Calculated properties

Ba3TiTa2O9 [P-1] was studied in r2SCAN+U (remark: has imaginary modes), where its largest imaginary phonon frequency equals -104 cm-1.